Computed values

| compound | space group | system | functional | calculated VBM–CBM gap [eV] |
|---|---|---|---|---|
| CaPtPdIn | F-43m | (110) surface, 9.4 Å film | PBEsol | 0.00 |